Computed values

formula & symmetry & system & theory & remark & result \\
\hline
LaCl3(10-10) & - & reaction La(CH3COO)* + 2 Cl* → La vacancy + LaCl2(CH3COO)(g) at a top La atom (originally bonded to 8 Cl), 1.96 nm² cell & ωB97M-V//r2SCAN+rVV10 & not checked against measurements & E_des of the etch product 5.50 eV \\
loss of one I atom from adsorbed SiH₂I to the surface, forming SiH₂* and I*, on Si-terminated WSi₂(112) in the tetragonal phase & - & - & harmonic transition-state theory on r2SCAN+rVV10//rev-vdW-DF2 & the same calculation in rev-vdW-DF2 missed its lab check on barriers; no saddle, as the path falls straight to the products & base-10 logarithm of the forward reaction rate constant in s⁻¹ at 200 °C 10.1; base-10 logarithm of the forward reaction rate constant in s⁻¹ at 300 °C 10.4; base-10 logarithm of the forward reaction rate constant in s⁻¹ at 400 °C 10.6; log10 of the backward rate constant in site⁻¹ s⁻¹ at 300 °C and unit coverages 4.7 \\
Mo(NtBu)2(NMe2)2 adsorbed on amorphous HfO2 with 6.7 OH per nm² & - & adsorbed as the whole molecule, 0.42 per square nanometre & ωB97M-V//r2SCAN+rVV10 & not checked against measurements; one small patch, and a learned potential made the glass; at best metastable, as a reacted form is lower in r2SCAN+rVV10 & ΔE_ads (negative means binding) -1.87 eV \\
monoclinic ZrO₂ & - & vacancy–fluorine complex (VO–FO), charge 0, spin 1/2, on the O site with 4 Zr at a mean 2.21 Å and the O site with 3 Zr at a mean 2.09 Å, about C1 symmetry, nucleus: Zr with 6 O at 2.04 to 2.31 Å, 3.33 Å from the atom with the most spin & DD-PBE0 on HSE06 geometries & hardly checked against measurements for such a metal; much of the isotropic part may be the PAW potential's error; the isotropic part is numerically unsure by about 3 MHz; the orbital term is left out, and may be large; the isotropic part lacks core polarization & ⁹¹Zr Fermi contact term A_iso 8.15 MHz \\
gaseous ZrCl3(NSi2H6)⁺ & - & doublet, cation of: trichloro(disilylamido)zirconium & ωB97X-D3(BJ) & - & center–ligand internuclear distance R(Zr–Cl) 2.289 Å; distance between the zirconium and nitrogen atoms 2.168 Å; minimum bond angle θ(Cl–Zr–Cl) 115 degrees; maximum Cl-Zr-Cl angle 116 degrees; minimum Cl-Zr-N angle 102 degrees; maximum Cl-Zr-N angle 103 degrees \\
Rh(Me-amd)(CO)2 adsorbed on Rh(111) & - & Me-amd: N,N'-dimethylacetamidinate & optB88-vdW//rev-vdW-DF2 & the same calculation in rev-vdW-DF2 missed its lab check & binding energy to the surface (negative if bound) -3.51 eV; formation energy relative to Rh(s), CH₄(g), NH₃(g), H₂O(g) and H₂(g) 5.34 eV \\
AlN(10-10), with one NH2 on each top Al and one H on each top N & - & band of the antisymmetric Al-N stretch of NH bonded to three Al (mixed with the skeletal bend at NH bonded to three Al; one mode per cell) at the reacting site after the step N-H* + Hf(NEtMe)4 → N-Hf(NEtMe)3* + HNEtMe, 0.9 nm² cell & rev-vdW-DF2 & the product may have lower forms & average interatomic distance in the bonds that stretch 1.891 Å \\
the first intermediate in the aqueous cleavage of the Si-Ge bond of SiH3-GeH3 (a cluster model of SiGe) by F⁻ & - & 3 further explicit waters, etchant at 1 mol/L, associative path; at this point: adduct & B3LYP-D4/C-PCM & - & Si–Ge(leaving group) distance 2.512 Å; length of the new Si-F bond 1.898 Å; ∠(new ligand–central atom–leaving group) 180 degrees \\
a-In–Ga–Zn–O with cation ratio In:Ga:Zn = 1:3:2 & - & O atom (bonded to 1 Ga and 3 Zn; 3.21 Å from the defect) at an O vacancy holding one H (charge +1; as H on metal; the missing O was bonded to 1 In, 1 Ga and 1 Zn; nearest metals Zn at 1.7 Å, Ga at 2.0 Å, In at 2.6 Å, Ga at 3.1 Å and Ga at 3.2 Å) & HSE06 on r2SCAN geometries & such values missed their lab check; a learned potential made the glass & ¹⁷O quadrupole coupling constant (C_Q) -2.93 MHz \\
Ti(C₂H₅)Br₃* + H* → TiBr₃* + C₂H₆* on γ-TiAl(110) (Al termination) & - & - & harmonic transition-state theory on optB88-vdW//rev-vdW-DF2 & the same calculation in rev-vdW-DF2 missed its lab check on barriers; a much lower path may exist & log₁₀(k_1/s⁻¹), forward step, per site with θ = 1 for each adsorbed reactant, T = 200 °C -0.4; log₁₀(k_1/s⁻¹), forward step, per site with θ = 1 for each adsorbed reactant, T = 300 °C 2.0; log₁₀(k_1/s⁻¹), forward step, per site with θ = 1 for each adsorbed reactant, T = 400 °C 3.8; log10 of the backward rate constant in site⁻¹ s⁻¹ at 300 °C and unit coverages 0.7 \\
TiSi₂ & Fddd & gold diffusion by exchange with a vacancy, substituting for Si, as a complex with a vacant Si site, axes ordered a < b < c & optB86b-vdW on r2SCAN geometries & not checked against measurements; activation energies built on it missed their lab check & migration energy in the (001) plane 1.15 eV; upper bound on the 3D migration barrier 1.21 eV; maximum saddle-point energy of the dopant-moving jumps, with the lowest dopant–vacancy pair as zero 0.94 eV \\
WCl₆/(2×2)-O/Ir(111) with a quarter monolayer of fcc-site O & - & coverage 0.98 per nm², reacted: split into WCl5 (on Ir and O) and Cl (on Ir), 1 W-Cl bond opened & vdW-DF2 & not checked against measurements; other products may be lower & adsorption energy of the reacted state relative to the gas-phase molecule (negative if exothermic) -2.66 eV \\